First-principles data

(110) chalcopyrite copper aluminum diselenide surface, 8.0 Å film; r2SCAN+D3(BJ)-ATM; surface energy per unit area 0.60 J m⁻²
(10-10) trigonal Zr3Nb2HfC3N3 surface (space group P31m), 9.5 Å film; PET-OMAD-S (machine-learned potential); surface energy per unit area 2.98 J m⁻²
(10-10) trigonal AlTaTiC surface (space group P-3m1), 5.3 Å film; DFT-PBE; surface energy per unit area 2.56 J m⁻²
(001) orthorhombic Fe2Mn surface (space group Fmmm), 17.8 Å film; DFT-PBE (remark: doubtful: it includes the strain energy of another functional's geometry); surface energy per unit area 2.83 J m⁻²
α-quartz SiO2 (space group P3221), (0001) surface, 5.5 Å film; PBEsol+D3(BJ) (remark: doubtful: it includes the strain energy of another functional's geometry); surface energy per unit area 2.46 J m⁻² [experimental value: SiO2 (quartz, P3121): mean surface energy = 0.78 J/m² (powder)]
(10-10) trigonal PbSi5C6 surface (space group P31m), 9.6 Å film; DFT (LDA) (remark: doubtful: it includes the strain energy of another functional's geometry); surface energy per unit area 2.59 J m⁻²
(0001) C40 tantalum disilicide surface (space group P6222), 13.1 Å film; vdW-DF-cx (remark: doubtful: it includes the strain energy of another functional's geometry); surface energy per unit area 2.75 J m⁻²
(11-20) trigonal Ta2ZrC3 surface (space group P-3m1), 9.6 Å film; MACE-MPA-0 (machine-learned potential); surface energy per unit area 2.88 J m⁻²
ilmenite-type ZnSnO3 (space group R-3), (0001) surface, 14.0 Å film; DFT-PBEsol; surface energy per unit area 0.45 J m⁻²
(11-20) trigonal In3NiPd surface (space group P3m1), 6.7 Å film; DFT-PBE (remark: doubtful: it includes the strain energy of another functional's geometry); surface energy per unit area 0.89 J m⁻²
(11-20) CuPt-ordered In2PAs surface, 4.2 Å film; PET-MAD-S 1.6 (machine-learned potential); surface energy per unit area 0.53 J m⁻²
(010) monoclinic Zn2CdMgTe4 surface (space group Cm), 8.8 Å film; LAK (remark: doubtful: it includes the strain energy of another functional's geometry); surface energy per unit area 0.30 J m⁻²
(001) tetragonal Au2Pd surface (space group I4/mmm), 18.1 Å film; DFT-PBE; surface energy per unit area 0.99 J m⁻²
(010) monoclinic ScYN2 surface (space group C2/m), 6.6 Å film; DFT (LDA) (remark: doubtful: it includes the strain energy of another functional's geometry); surface energy per unit area 2.53 J m⁻²
(010) orthorhombic Al2CuCo surface (space group Pmc21), 15.3 Å film; SevenNet-0 (machine-learned potential); surface energy per unit area 1.61 J m⁻²
(110) monoclinic Mo6C5 surface (space group C2/m), 8.9 Å film; DFT-r2SCAN (remark: doubtful: it includes the strain energy of another functional's geometry); surface energy per unit area 1.81 J m⁻²
(11-20) rhombohedral ZnGePAs surface (space group R3m), 6.0 Å film; DFT-PBE; surface energy per unit area 0.51 J m⁻²
(100) B27 titanium monosilicide surface, 9.8 Å film; PET-MAD-S 1.6 (machine-learned potential); surface energy per unit area 2.66 J m⁻²
FePd2Ni4 (space group C2/m), (100) surface, 8.5 Å film; PET-OMat-S (machine-learned potential); surface energy per unit area 2.02 J m⁻²
(110) tetragonal NiCoFe surface (space group I4mm), 3.5 Å film; MEAM (force field); surface energy per unit area 2.04 J m⁻²
(11-20) rhombohedral lithium bismuthate surface (space group R-3c), 10.8 Å film; DFT-PBEsol; surface energy per unit area 1.15 J m⁻²
(010) orthorhombic gallium niobate surface (space group Cmmm), 10.0 Å film; MACE-MPA-0 (machine-learned potential); surface energy per unit area 0.33 J m⁻²
(100) tetragonal GeSiO4 surface (space group P-421m), 8.7 Å film; DFT-PBE; surface energy per unit area 0.85 J m⁻²
(010) orthorhombic NiPdSi2 surface (space group Pmc21), 17.8 Å film; MACE-MPA-0 (machine-learned potential); surface energy per unit area 1.66 J m⁻²